DFT results

formula  functional  remark  result
reaction SiO* → O* + Si* on Ru/Si-terminated CsCl-type RuSi(110)  harmonic transition-state theory on optB88-vdW//rev-vdW-DF2  the same calculation in rev-vdW-DF2 missed its lab check on barriers; a pose that displaces a surface atom is lower  log10(k1/s⁻¹), forward step, T = 200 °C 3.5; log10(k1/s⁻¹), forward step, T = 300 °C 4.9; log10(k1/s⁻¹), forward step, T = 400 °C 6.0
reaction HCl* → Cl* + H* on Mo/Si-terminated tetragonal MoSi2(110)  harmonic transition-state theory on r2SCAN+rVV10//rev-vdW-DF2  the same calculation in rev-vdW-DF2 missed its lab check on barriers; the saddle is mainly another motion than the bond's breaking  log10(k1/s⁻¹), forward step, T = 200 °C 12.9; log10(k1/s⁻¹), forward step, T = 300 °C 12.9; log10(k1/s⁻¹), forward step, T = 400 °C 12.9; log10 of the reverse rate constant in s⁻¹ at 300 °C, per site at unit coverages 2.5; base-10 logarithm of the reactive sticking coefficient at 300 °C 0.0
dissociation of adsorbed O₂ into 2 O adatoms on the Si-terminated Mo₅Si₃(110) surface  harmonic transition-state theory on r2SCAN+rVV10//rev-vdW-DF2  the same calculation in rev-vdW-DF2 missed its lab check on barriers; it probably has a faster way to split  log10(k1/s⁻¹), forward step, T = 200 °C 12.4; log10(k1/s⁻¹), forward step, T = 300 °C 12.5; log10(k1/s⁻¹), forward step, T = 400 °C 12.7; log10 of the reverse rate constant in s⁻¹ at 300 °C, per site at unit coverages -27.5; base-10 logarithm of the reactive sticking coefficient at 300 °C 0.0
the reaction MoO(HCl)NCl2* → MoONCl2* + HCl* on Mo/N-terminated β-Mo2N(001)  harmonic transition-state theory on RPBE//rev-vdW-DF2  the surface itself rearranges; only an estimate, as no saddle converged  log10(k1/s⁻¹), forward step, T = 200 °C -16.6; log10(k1/s⁻¹), forward step, T = 300 °C -11.3; log10(k1/s⁻¹), forward step, T = 400 °C -7.6; log10 of the reverse rate constant in s⁻¹ at 300 °C, per site at unit coverages -12.6